Calculated properties

CdPbTe2 (space group #156), pressure: 1.5 GPa by HSE06 -> computed band-gap energy 0.84 eV